Ti<sub>4</sub>GaGe<sub>7</sub> (space group No. 5), Al-on-Ge substitution (site 1 of 5), 1 in 28 by HSE06 => electronic density of states near the Fermi level (within about 0.4 eV) 0.237 states/eV per atom
La<sub>2</sub>Pd<sub>3</sub>Zn<sub>6</sub> (space group No. 189) by HSE06 => electronic density of states near the Fermi level (within about 0.4 eV) 0.415 states/eV per atom
Hf<sub>2</sub>B<sub>3</sub> (space group No. 63), Ga-on-B substitution (site 3 of 3), 1 in 30 by HISS => electronic density of states near the Fermi level (within about 0.4 eV) 0.175 states/eV per atom
WV<sub>2</sub>O<sub>6</sub> (space group No. 136), Mo-on-W substitution, 1 in 4 by PBEsol => electronic density of states near the Fermi level (within about 0.4 eV) 0.568 states/eV per atom, electron spin polarization in an energy window around E<sub>F</sub> 37.89 %, total magnetic moment per cell 11.98 μ_B, maximum site-projected spin moment 1.205 μ_B
RhPd<sub>3</sub>Te<sub>6</sub> (space group No. 146), Ni-on-Pd substitution (site 2 of 3), 1 in 12 by r2SCAN (remark: doubtful) => electronic density of states near the Fermi level (within about 0.4 eV) 0.469 states/eV per atom
La6In2CO (space group Fm-3m), Cl substituting for C, 1 in 4 by mBEEF => electronic density of states near the Fermi level (within about 0.4 eV) 0.576 states/eV per atom
Ta<sub>3</sub>W<sub>2</sub>Mo (space group No. 156), Nb-on-Mo substitution, 1 in 6 by PBEsol => electronic density of states near the Fermi level (within about 0.4 eV) 0.753 states/eV per atom
Hf<sub>6</sub>NiPd<sub>5</sub>Ga<sub>6</sub> (space group No. 143), far pair by r2SCAN => electronic density of states near the Fermi level (within about 0.4 eV) 0.368 states/eV per atom, pair interaction energy E<sub>int</sub> (negative values indicate attraction) 0.018 eV